At the PBEsol level, Gd-doped polar orthorhombic ZrO2 (Pca2₁) with Gd on 6.25% of cation sites and charge-compensating vacancies on 1.56% of O sites ((111) film at -2% biaxial strain, one quasi-random Zr30Gd2O63 cell) (remark: not checked against measurements; the polar phase is strongly distorted) shows a unit-cell parameter a of 5.177 angstrom, a unit-cell parameter b of 5.076 angstrom and a lattice constant c of 5.122 angstrom.
At the r2SCAN+rVV10 level, the 4-cation-layer free-standing (0001) slab of hexagonal wurtzite AlN (P63mc) (2×2 cell, with 3 × (F⁻ added on the positive face and H⁺ added on the negative face) per 33 Å² cell) (remark: not checked against measurements) shows a percent change in the distance between cation planes 1 and 2 with respect to the bulk (counting from the positively polarized surface) of 0.3 %, a percent change in the distance between cation planes 2 and 3 with respect to the bulk (counting from the positively polarized surface) of 0.4 % and a percent change in the distance between cation planes 3 and 4 with respect to the bulk (counting from the positively polarized surface) of 0.5 %.
At the HSE06-D3(BJ)//r2SCAN+rVV10 with a ωB97M-V cluster correction level, the etch step (*O)3Ti(OH) + HF(g) → (*O)3TiF + H2O(g) (HF replacing OH; Ti in place of the reacting Si atom) on OH-terminated SiO2(101) (α-cristobalite, single silanols, 4.9 OH nm⁻²) (1.63 nm² cell) (remark: not checked against measurements) shows an energy of reaction for infinitely separated reactants and products of -0.41 eV, a reaction energy from separated reactants to adsorbed products of -1.09 eV and a desorption energy E_des of the volatile product of 0.68 eV.
According to r2SCAN-D4/SMD//B3LYP-D4 with no outer waters, the aqueous conversion of [WF5(OH)] (octahedral, singlet) to [WF5(OH)(H2O)] (pentagonal bipyramidal, singlet) (balanced by liquid water) (remark: not checked against measurements) has a standard Gibbs free energy change at 25 °C of 18.0 kJ/mol.
According to ωB97M-V//ωB97X-D3(BJ), the gas-phase dissociation SnMe3Cl⁻ → SnMe3 + Cl⁻ (remark: not checked against measurements) has a dissociation energy D_0 of 0.86 eV.
At the r2SCAN on r2SCAN+rVV10 geometries level, the reaction Si-N + NH3 → Si-NH2 + H-N of one molecule with one Si-N bond in a-Si4O5N2 (at one 1.81 Å bond picked for a low transition state, with the attacked Si bonded to 2 O and 2 N, and the leaving N to 3 Si at angles of 86° and 150° to the bond) (remark: barely checked against measurements; a learned potential made the glass; other bonds change too; probably about 0.2 eV too low, to judge by coupled cluster on molecules; includes the molecule's move from another atom, where it may react more easily) shows an activation energy Ea from the lowest-energy pre-reaction state at the bond of 1.11 eV.
At the PBEsol + defect scattering theory level, silicon substituting for aluminum in niobium trialuminide (space group I4/mmm) (the 2b Al site, D022 structure) (remark: not checked against measurements; only the initial slope, as a whole at.% may add far less; may not be converged with the cell's size) shows an average residual resistivity per at.% over crystal directions, dilute limit of 12.9 μΩ cm per at.%.
At the r2SCAN + Landauer transport level, the hcp Ti(0001) / L12 Al3Sc(111) junction (listed from the bottom up, matched at 4:1 surface cells, strained by up to 0.8%, close-packed rows parallel) (remark: this method missed its lab check on sharp joins of pure metals; an idealized interface; may not be converged) shows a Sharvin-corrected specific resistance of 8.50 fΩ m², a mean probability of electron backscattering into the lower Ti for incidence from that side of 85.6 %, a ⟨R⟩ from the top Al3Sc side of 81.8 % and a G/A (Landauer) of 0.09849 ×10¹⁵ S/m².
At the r2SCAN level, P substituting for Ti at the (011) twin boundary in C54 TiSi2 (one solute atom per 1.13 nm², with a the shortest axis and c the longest) (remark: not checked against measurements) shows a minimum segregation energy over all sites, relative to a substitutional site in bulk TiSi2 (negative if bound) of -0.84 eV.
At the detailed balance with unit sticking on rev-vdW-DF2 level, NO adsorbed on Rh(211) (remark: this method missed its lab check on binding energies) shows a log₁₀ of the desorption rate coefficient in s⁻¹ at 200 °C of -13.8, a log₁₀ of the desorption rate coefficient in s⁻¹ at 300 °C of -8.6 and a log₁₀ of the desorption rate coefficient in s⁻¹ at 400 °C of -4.9.
At the binary-encounter-Bethe (BEB) theory on Hartree-Fock orbitals with an ωB97M-V threshold level, gaseous Mg(OEt) (name: ethoxomagnesium) (remark: not checked against measurements) shows a total electron-impact ionization cross section at the peak of 10.2 Å² and an electron impact energy at maximum σ_ion of 68 eV.
At the rev-vdW-DF2 level, the reaction CH2CHCHO* + O* → CHCHCHO* + OH* on Cu(111) shows a TS C···H distance (bond cleavage) of 1.44 angstrom, a H···O distance in the TS geometry (bond making) of 1.25 angstrom, a ν‡ (magnitude of the imaginary frequency, fixed slab) of 1547 cm⁻¹, a net Bader charge of the adsorbate at the transition state of -1.34 e and a zero-point energy correction to the forward activation energy of -0.16 eV.
According to harmonic transition-state theory on RPBE//rev-vdW-DF2, the reaction Ru(CH3)Cp(CO)2* + O* → Ru(CH3)(CO)2* + cyclo[CH(O)CHCHCHCH]* on Ru(0001) (remark: only an estimate, as no saddle converged) has a log10 of the forward reaction rate per site in s⁻¹ at unit coverages and 200 °C of -5.9, a log10 of the forward reaction rate per site in s⁻¹ at unit coverages and 300 °C of -2.5, a log10 of the forward reaction rate per site in s⁻¹ at unit coverages and 400 °C of -0.1 and a log₁₀(k_−1/s⁻¹), reverse step, per site with θ = 1 for each reacting adsorbate, T = 300 °C of 1.6.
At the HSE06 on r2SCAN geometries level, an In atom (neighbours O at 2.01, 2.10, 2.18, 2.22 and 2.22 Å; nearest metal Zn at 2.99 Å; 5.12 Å from the defect) at an O vacancy (charge +1; the missing O was bonded to 3 In; nearest metals In at 2.3 Å, In at 2.4 Å, In at 2.8 Å, In at 3.0 Å and In at 3.2 Å) in a-InZnO (In:Zn = 5:1) (remark: a learned potential made the glass; it may ionize in a larger cell; this form is never the stable one in HSE06) shows a s-projected atomic spin population (PAW sphere) of 0.004 electrons, a p-electron spin moment of the atom within its PAW sphere of 0.001 electrons and a d spin density integrated over the atom's PAW sphere of 0.000 electrons.
At the r2SCAN with HSE06 band edges level, rhodium substituting for aluminum in sapphire (alumina) (remark: less sure for a partly filled d or f shell; a charge may not be stable; an unsure finite-size correction; the carriers may be the host's own; the host's gap may be too narrow) shows a triple donor level (3+/2+) above Ev of 0.23 eV and a triple donor level (3+/2+) below Ec of 7.87 eV.
According to r2SCAN + T-matrix and Boltzmann transport, yttrium substituting for indium in zinc-blende indium phosphide (neutral, 1e20 defects/cm³, 300 K, relaxation-time approximation) (remark: this method missed its lab check) has a frequency at which the cumulative κL reaches 50% of its total of 1.3 THz and a MFP below which phonons contribute 50% of the lattice thermal conductivity of 200 nm.